DFT results

Compound & Symmetry & Case & Theory & Result \\
\hline
MnAu$_2$ & I4/mmm & - & vdW-DF-cx & volume 16.1 Å³ per atom \\
HfRuRhGa & F$\bar{4}$3m & under biaxial strain of +4.5% in the (001) plane & PBEsol & density of states within about 0.2 eV of the Fermi level 0.193 states/eV per atom; mean Fermi velocity 3.796 10⁵ m/s; energy relative to the unstrained cell 66.33 meV/atom; mean in-plane stress, positive in tension 15.02 GPa \\
ordered MgSe$_{0.5}$Te$_{0.5}$ & I$\bar{4}$2d & under biaxial strain of +2.4% in the (001) plane & PBEsol & computed band gap 2.12 eV \\
Mn$_4$Fe & I4/m & 6 GPa & AM05 & net moment 1.07 μB per atom \\